r²SCAN predicts that the (100) facet of tetragonal CoFePt2 [I4/mmm] (slab thickness = 9.4 Å) has a net magnetic moment μ of 1.53 μB per atom. HSE predicts that monoclinic MoRu6 [C2/m] has a theoretical VBM–CBM gap of 0.00 eV. GGA-PBEsol gives the (010) facet of orthorhombic IrNi5 [Amm2] (slab thickness = 5.1 Å) a net magnetic moment μ of 0.71 μB per atom. HSE gives the (100) facet of tetragonal CGe2Mn2Zr2 [I4/mmm] (slab thickness = 5.7 Å) a theoretical VBM–CBM gap of 0.00 eV. r²SCAN gives the (100) surface of Mo3Al8 [C2/m] (9.0 Å film) a WF of 4.10 eV. GGA-PBEsol predicts that tavorite FLiO4PV has a N(E) within ~0.4 eV of EF of 0.391 states/eV per atom and an electron spin polarization in an energy window around EF of 100 %. r²SCAN gives ZrNbGe2Sb2 [P4mm] a N(E) within ~0.4 eV of EF of 0.289 states/eV per atom. r²SCAN+D3(BJ) predicts that a 2D sheet of monoclinic OSbSe [C2] (layer count 4) has an IP of 5.16 eV. r²SCAN predicts that the (101) surface of TaRu3Ge2 [P4/mmm] (11.4 Å film) has a N(E) within ~0.2 eV of EF of 0.470 states/eV per atom. GGA-PBEsol predicts that the (001) surface of Sc3Se2S [Immm] (17.1 Å film) has a surface formation energy of 0.79 J/m^2. MACE-MPA-0 (machine-learned potential) gives neutral antisite Ba on the U sublattice in monoclinic Ba2CaO6U [P2_1/c] (40-atom cell, chemical potentials of the pure elements) a defect formation enthalpy ΔHf of 13.83 eV. In experiments on Mo3Se4 (R-3), the band gap is 0 eV (Chevrel phase, a metal, no gap). HSE gives Chevrel-phase Mo3Se4 a theoretical max. energy gap near EF of 1.457 eV and a theoretical E_gap (HOMO-LUMO) of 0.123 eV. GGA-PBEsol predicts that Si on the In site (site 5 of 5) in monoclinic AlAs6In5 [Pm] (sublattice concentration 1/10) (remark: doubtful) has a substitution energy E_sub of 0.90 eV. r²SCAN gives monoclinic Al3Ge2Sc2 [C2/m] a mean bond length at the Ge site for 9-fold coordination of 2.749 Å. GGA-PBEsol gives neutral antisite Ti on the Ta sublattice in tetragonal Mo5Ta2Ti [I4/mmm] (32-atom cell, chemical potentials of the pure elements) a defect formation enthalpy ΔHf of 0.18 eV. HSE gives a film with its surfaces parallel to the (11-20) planes of NaS2Ti (thickness ≈ 10 Å, K substituted for the outermost Na) a N(E) within ~0.2 eV of EF of 0.232 states/eV per atom. TM predicts that Y2IrNi [Amm2] (remark: doubtful: it includes the strain energy of another functional's geometry) has an E_f of -0.52 eV per atom. r²SCAN predicts that Zn on the Mg site (next to 2 Ag, 6 Au and 6 Mg) in monoclinic Ag2Au2Mg3 [C2/m] (sublattice concentration 1/12) has a N(E) within ~0.4 eV of EF of 0.256 states/eV per atom. r²SCAN-L gives substitutional As in hcp Al (sublattice concentration 1/36) (remark: doubtful: it includes the strain energy of another functional's geometry) a substitution energy E_sub of 0.81 eV. r²SCAN predicts that Tl on the Al site (13-fold site) in tetragonal Al3FeMn2 [P4/mmm] (sublattice concentration 1/12) has a substitution energy E_sub of 2.77 eV. TASK gives the (100) surface of BaAg2SiSe2Te2 [C2] (11.0 Å film) (remark: doubtful: the cells may differ in a second way, such as a distortion that only some of them made, so their differences needn't come from the stated change) a conduction band minimum below the vacuum level of 2.96 eV. GGA-PBEsol predicts that Au on the Rh site in hexagonal CoRh3 [P6_3/mmc] (sublattice concentration 1/18) has an electron spin polarization in an energy window around EF of -0.69 %. r²SCAN+rVV10 gives the (111) facet of cubic Br6Fr2W [Fm-3m] (slab thickness = 12.3 Å) a N(E) within ~0.2 eV of EF of 1.411 states/eV per atom. MVS gives the (110) facet of tetragonal CoGaRuV [P4mm] (slab thickness = 6.3 Å) (remark: doubtful) a WF of 4.84 eV.